First-principles data

HSE06 on r2SCAN+rVV10 geometries gives an isolated slab with 2 metal-atom layers built from bulk P21/c HfO2 in the (111) orientation (surface loading of 4 H2O for every 49 Å² of each face) (remark: not checked against measurements; sensitive to the arrangement of H) an absolute vacuum-level difference between the two surfaces of 0.01 eV and an ionisation energy minus that of the adsorbate-free film (taken from the bulk valence band edge, mean of both sides) of -0.93 eV.

ωB97M-V//ωB97X-D3(BJ) predicts that gaseous BaF2 (name: barium difluoride) (remark: not checked against measurements) has a VIE of 11.06 eV, an adiabatic IE of 10.08 eV, an EA (vertical) of 0.38 eV, an AEA of 0.44 eV and a VDE of the anion of 0.50 eV.

transition-state theory on r2SCAN+rVV10 gives bis(ethylcyclopentadienyl)ruthenium adsorbed on a full inhibitor layer of acetic acid (bound by AcOH + OH* → C2H3O2* + H2O; 4.5 per nm²), less one molecule per cell, on hydroxylated monoclinic ZrO2(-111), with 4.5 bridging OH per nm² (1.33 nm² cell) (remark: not checked against measurements; with estimated vibrations) an Arrhenius activation energy for molecular desorption (250 °C) of 1.02 eV, a log10 of the pre-exponential factor for molecular desorption in s⁻¹ at 250 °C of 18.2, a log10 of the rate constant for non-dissociative desorption in s⁻¹ at 150 °C of 6.0, a log10 of the rate constant for non-dissociative desorption in s⁻¹ at 250 °C of 8.4 and a log10 of the rate constant for non-dissociative desorption in s⁻¹ at 350 °C of 10.0.

LC-ωPBE-D3(BJ)/SMD//B3LYP-D4 gives the aqueous cleavage of the Si-H bond of Si(OSiH3)3-H (a cluster model of silicon's native oxide) by water (3 additional explicit water molecules, pure water, associative mechanism) (remark: this method missed its lab check) a Gibbs free energy of the reactant complex relative to the separated reactants at 25 °C of 28.1 kJ/mol, a G_rel of the 1st TS (Si–O formation with 2-fold H transfer, 25 °C, separated reactants as reference) of 87.0 kJ/mol, a Gibbs free energy of the intermediate (adduct) relative to the separated reactants at 25 °C of 79.9 kJ/mol, a ΔG_TS2 (Si-H breaking + H transfer, T = 25 °C, relative to the free reactants) of 112.8 kJ/mol and a Gibbs free energy of the product complex relative to the separated reactants at 25 °C of -65.0 kJ/mol.

ωB97M-V/SMD//B3LYP-D4 predicts that Si–C bond cleavage in Si(OH)2F-CH2SiH3 (SiC or SiCO cluster model) via acid hydrolysis with H3O⁺ in water (explicit solvation by 3 extra waters, 1 molar etchant, direct channel, not via an adduct) (remark: this method missed its lab check; the change with temperature is unreliable; probably too high, as the hydronium must stay beside the bond) has an effective activation Gibbs energy at 80 °C (maximum rise above the lowest preceding minimum, reactants included) of 183.4 kJ/mol, a log10 k (Eyring, per bond, k in s⁻¹, 80 °C, 1 M etchant) of -14.3, an effective activation Gibbs energy at 160 °C (maximum rise above the lowest preceding minimum, reactants included) of 199.4 kJ/mol and a log10 k (Eyring, per bond, k in s⁻¹, 160 °C, 1 M etchant) of -11.1.

HSE06 gives polar Pca2₁ HfO2 with anion-site N at 3.12% and charge-compensating O vacancies at 1.56% of the O sites (Hf32O61N2 supercell, zero stress) (remark: not checked against measurements) a bulk modulus K (VRH) of 224 GPa and a Hill shear modulus, GH of 115 GPa.

ωB97M-V//PBE0-D3(BJ) gives the gas-phase reaction [Zn(NHtBu)2]2 → 2 Zn(NHtBu)2 (remark: not checked against measurements) a dissociation enthalpy at 298 K of 159.9 kJ/mol, a Gibbs free energy of reaction at 298 K and 1 bar of 92 kJ/mol, a Gibbs free energy of reaction at 500 K and 1 bar of 44 kJ/mol and a Gibbs free energy of reaction at 700 K and 1 bar of -4 kJ/mol.

r2SCAN predicts that oxygen at the coincidence-lattice interface of molybdenum (110) with the nitrogen-terminated (111) face of TiN (energetically preferred site, 0.98 nm² of interface per solute atom, 14:13 surface cells matched at 0.8°, mismatch strain of 0.2% and -2.7% taken up by TiN) (remark: an idealized interface, with no sites tried inside the TiN) has a distance between the oxygen solute and its closest molybdenum neighbor of 2.04 angstrom, a distance between the oxygen solute and its closest nitrogen neighbor of 2.72 angstrom, a q_Bader of the O solute of -1.26 e and a V_Voronoi of the O solute of 10.0 Å^3.

LDA gives La-doped layered hexagonal GaN (16.7% of cation sites, layers held flat) (epitaxially strained to the (0001) plane of the wurtzite phase at -1% biaxial strain, single Ga40La8N48 SQS) (remark: the same calculation in HSE06 missed its lab check) a calculated bandgap energy (counting any defect levels) of 1.01 eV.

HSE06//r2SCAN+rVV10 gives initially bare rutile TiO2(110), after replacing 0.9 O per nm² by 2 F each (1.15 nm² cell) (remark: a rebuilt layer, which a real surface needn't reach; sensitive to the slab's thickness) a modification-induced vacuum level shift, measured against the potential deep inside the slab of 0.32 eV.

HSE06 ΔSCF on r2SCAN+rVV10 geometries predicts that a C atom (bonded to H, 2 C and Zr; one of 5 alike) of intact adsorbed ZrCp(NMe2)3 on bare amorphous InGaZnO4 (coverage 0.86 per nm²) (remark: not checked against measurements; one small patch, and a learned potential made the glass; at best metastable, as a reacted form is lower) has a core-level C 1s binding-energy shift (relative to C bonded to H, 2 C and Zr in gaseous ZrCp(NMe2)3) of 0.95 eV.

CCSD(T)//PBE0-D3(BJ) predicts that the gas-phase reaction TaF5 → TaF4 + F has a heat of reaction, ΔH, at 298 K of 584.2 kJ/mol.

B2GP-PLYP-D3(BJ)//ωB97X-D3(BJ) gives the gas-phase dissociative electron attachment e⁻ + Se(SiMe3)F → Se(SiMe3) + F⁻ (remark: not checked against measurements) a reaction threshold energy from thermochemistry at 0 K of -0.10 eV.

optB88-vdW//rev-vdW-DF2 predicts that Rh(PF3)4* → Rh(PF3)3* + PF3* on Rh(111) (remark: the same calculation in rev-vdW-DF2 missed its lab check) has an activation energy from the adsorbed reactant of 0.10 eV.

ωB97M-V//PBE0-D3(BJ) predicts that the gas-phase reaction GeF4 → GeF3 + F has a bond-breaking enthalpy at 298 K of 507.8 kJ/mol, a Gibbs free energy of reaction at 298 K and 1 bar of 461 kJ/mol, a Gibbs free energy of reaction at 500 K and 1 bar of 430 kJ/mol and a Gibbs free energy of reaction at 700 K and 1 bar of 398 kJ/mol.

r2SCAN+rVV10//rev-vdW-DF2 gives the reaction TiI4* + SiH3* → TiI3* + SiH3I* on Si/Ti-terminated C54-TiSi2(131) (axes a < b < c) (remark: the same calculation in rev-vdW-DF2 missed its lab check; the saddle has no imaginary mode on a rigid slab) an activation barrier from reactants adsorbed at infinite separation of 1.56 eV.

r2SCAN gives a Ga atom (bonded to 5 O; to 4 O without the defect; 2.63 Å from the defect) at interstitial H (charge -1; as a hydroxyl; nearest metals Ga at 2.6 Å, Ga at 2.6 Å, In at 2.8 Å, Ga at 3.1 Å and Ga at 3.1 Å) in a-InGaO (In:Ga = 1:5) (remark: not checked against measurements; a learned potential made the glass; metals trap two of the electrons, and in HSE06 such forms are almost never as stable as charge +1; without the cell's charged background, about 0.2 eV higher per unit of positive charge; with the core hole its sign may differ) a Ga 1s XPS binding energy shift (initial-state approximation) referenced to the mean of all Ga sites in the defect-free film of -0.17 eV and a Ga 1s BE shift (initial state only, same atom, defective minus pristine) of -0.27 eV.

ωB97M-V/SMD//B3LYP-D4 gives the cleavage of the Si–N bond by aqueous F⁻ in the Si(OH)3-NHSi(CH3)3 cluster model of SiCN (associative attack at 1 molar etchant, with 3 more water molecules included explicitly) (remark: this method missed its lab check) a ΔG(TS4) vs. separated reactants (Si–N cleavage, 25 °C) of 41.4 kJ/mol and a Gibbs free energy of the product complex relative to the separated reactants at 25 °C of 1.5 kJ/mol.

transition-state theory on r2SCAN+rVV10 predicts that Mo(CO)6 adsorbed on a full inhibitor layer of bis(dimethylamino)dimethylsilane (bound by SiMe2(NMe2)2 + H* → SiC4H12N* + C2H7N; 1.8 per nm²), less one molecule per cell, on a-Al2O3 with an OH site density of 7.2 sites/nm² (lateral cell area 1.11 nm², under 10 Pa of gas) (remark: not checked against measurements; one patch of a glass that a learned potential made; the slab has a lower form; with estimated vibrations) has a log10(equilibrium coverage) of the molecularly adsorbed species at 250 °C, as a fraction of sites and with reactions neglected of -5.8.

RPBE//r2SCAN+rVV10 predicts that the reaction Sn(OCH3)4* + 4 H* (on O) → Sn vacancy holding 4 H + Sn(OCH3)4(g) at a top Sn atom (originally bonded to 5 O) on clean SnO2(110) (rutile) (surface area of 1.29 nm² per cell) (remark: not checked against measurements; a state may be metastable; sensitive to the slab's thickness) has a desorption energy (E_des) of the etch product of 0.62 eV.

optB86b-vdW gives a bilayer heterojunction with a PtS2 top layer and a polar CuInP2S6 bottom layer (√3×√3 on 1×1 cells, rotated by 30°, the polar layer strained to fit, as the polar layer's dipole switches from away from PtS2 to toward it) (remark: not checked against measurements) a ΔE per unit area of -2.17 meV Å⁻², a change in the electrostatic potential step ΔV (vacuum above minus vacuum below) of 1.112 V, a change in the conduction band discontinuity ΔEc (PtS2 minus polar layer) of -0.888 eV and an atom-averaged electrostatic potential shift, PtS2 minus polar layer of 0.721 V.

r2SCAN+rVV10 gives propene adsorbed on bare Cu(111) (coverage 1.14 per nm², intact) an adsorption-induced deformation energy of the surface of 0.11 eV, a deformation energy of the adsorbate of 0.20 eV, an interaction energy of the deformed adsorbate and surface of -0.95 eV and a dispersion component of the adsorption energy from the nonlocal correlation functional of -0.34 eV.

HSE06 gives the Cu_Zn-H_i associate in wurtzite ZnO (#186) (charge +1, spin 1/2, about Cs symmetry, nucleus: O with 1 Cu at 1.90 Å and 3 Zn at 2.02 Å, 1.9 Å from the atom with the most spin) an isotropic ¹⁷O HFCC of -43.7 MHz, a uniaxial hyperfine constant b of the oxygen-17 nucleus (A∥ = a + 2b) of -20.3 MHz, a ¹⁷O nuclear quadrupole coupling e²Qq/h of -3.07 MHz, a ηQ of 0.11, a Voronoi atomic spin population ρ of 0.116 electrons and a net s-electron spin within the atom's projector augmented-wave sphere of 0.006 electrons.

transition-state theory on rev-vdW-DF2//r2SCAN+rVV10 predicts that diethyl sulfide adsorbed on a-Si3N4 with 4.3 NH2/nm² and 4.3 NH/nm² (A = 1.16 nm² per cell) (remark: not checked against measurements; one patch of a glass that a learned potential made; the slab has a lower form) has an Arrhenius activation energy for molecular desorption (250 °C) of 0.48 eV, a log10 of the rate constant for non-dissociative desorption in s⁻¹ at 150 °C of 10.5, a log10 of the rate constant for non-dissociative desorption in s⁻¹ at 250 °C of 11.6, a log10 of the rate constant for non-dissociative desorption in s⁻¹ at 350 °C of 12.4 and a log10 of the rate constant for non-dissociative desorption in s⁻¹ at 450 °C of 12.9.

LAK on r2SCAN geometries gives an H atom (neighbours In at 1.87 Å (which has 5 O), In at 2.08 Å (4 O), Zn at 2.17 Å (4 O); nearest O at 2.56 and 2.69 Å) at an O vacancy holding two H (charge 0; as two H on metals; the missing O was bonded to 3 In; nearest metals In at 1.9 Å, In at 2.2 Å, In at 2.3 Å, Zn at 2.9 Å and Zn at 3.2 Å) in non-crystalline In–Ga–Zn oxide with [In]:[Ga]:[Zn] = 4:2:3 (remark: such values missed their lab check, which had only other elements; a learned potential made the glass) a C_Q(²H) of 0.045 MHz and an asymmetry parameter η of the electric field gradient tensor of 0.64.

r2SCAN ΔSCF predicts that the Cl_S-H_i associate in 2H-WS2 (2H polytype, at the measured lattice, charge 0, atom: Cl with 2 W at 2.54 Å and 6 S at 2.81 to 3.24 Å, part of the defect) (remark: such values missed their lab check, which had only other elements) has a Cl 2p BE shift referenced to the chlorine-on-sulfur defect with charge +1 of -2.17 eV, an initial-state contribution to the Cl 2p core-level shift relative to substitutional Cl on the S site in charge state +1 of -2.09 eV and a final-state contribution to the Cl 2p core-level shift relative to Cl on the S site in charge state +1 of -0.08 eV.

PBEsol gives Ag3 cluster on Ir(111) (lowest total energy among the structures sampled, no cluster-surface reaction) (remark: the same calculation in r2SCAN+rVV10 missed its lab check) a binding energy per atom relative to isolated adatoms (positive = bound) of 0.12 eV, a binding energy of one atom to the rest of the adsorbed cluster, relative to an isolated adatom (positive if bound) of 0.25 eV, an energy per atom relative to the bulk metal of 0.11 eV and a cohesive energy per atom of the adsorbed cluster, including its bonding to the surface, vs. free atoms (positive = bound) of 2.98 eV.

LC-ωPBE-D3(BJ)/SMD//B3LYP-D4 predicts that the aqueous GeF3-SnH3 + OH⁻ reaction (Ge–Sn cleavage, GeSn cluster model) (associative attack at 1 molar etchant, with 3 more water molecules included explicitly) (remark: this method missed its lab check) has an effective activation Gibbs energy at 25 °C (maximum rise above the lowest preceding minimum, reactants included) of 118.9 kJ/mol and a log10 k (Eyring, per bond, k in s⁻¹, 25 °C, 1 M etchant) of -8.0.

ωB97M-V//ωB97X-D3(BJ) predicts that the gas-phase dissociation Co(CO)(NO)(CNMe)⁻ → Co(CO)(CNMe)⁻ + NO (CNMe: methyl isocyanide) (remark: not checked against measurements; the double hybrid and the other functionals disagree; spin-contaminated; a ground state's spin is unsure) has a dissociation energy D_0 of 2.02 eV.

rev-vdW-DF2 gives the elementary step C2H2* + O* → CHC* + OH* on Mo(111) a transition-state C–H bond length for the bond being broken of 1.44 angstrom, a length of the forming H-O bond in the transition state of 1.36 angstrom, a modulus of the imaginary harmonic frequency of the transition structure on a rigid slab of 1476 1/cm, a Q_ads^TS (Bader, net) of -2.29 e and a ΔZPE‡ (forward) of -0.11 eV.

PBE0-D3(BJ)//ωB97X-D3(BJ) gives dissociative electron attachment to gas-phase P(NH2)3 producing P(NH2)2⁻ and NH2 (remark: not checked against measurements) a reaction threshold energy from thermochemistry at 0 K of 3.18 eV.

vdW-DF2 gives AlMe2(OiPr) adsorbed on bare CoSi2(111), ending in a Si-Co-Si trilayer (molecular adsorbate, areal density 0.91 nm⁻²) (remark: not checked against measurements; counts from the monomer, though the vapour can be largely dimers; at best metastable, as a reacted form is lower in r2SCAN+rVV10) a ΔE_ads (negative means binding) of -1.26 eV.